DFT results

compound & case & functional & remark & shortest bond from adsorbate Cl to surface Mo [Å] \\
\hline
WCl6 adsorbed on bare Mo(110) & coverage 0.89 per nm², intact & vdW-DF2 & at best metastable, as a reacted form is lower in r2SCAN+rVV10 & 2.57 \\